At the PBEsol molecular dynamics level, one impact of a neutral 5 eV O atom on fluorinated monoclinic HfO2(-111) surface with 18.3 F atoms per nm² (incident at 0° to the surface normal, trajectory 1.14 Å from F (height 1.0 Å above the top) and 1.30 Å from Hf (depth 0.5 Å below the top), 0 K slab) (remark: not checked against measurements; one trajectory, not a mean) shows a z_top − z_O for the O that stays, relaxed, with z_top the host's highest atom of -1.0 Å, a number of the slab's original bonds that stay broken between surviving atoms after relaxing of 2 and a new-bond count of the slab between retained atoms, after relaxing of 0.00.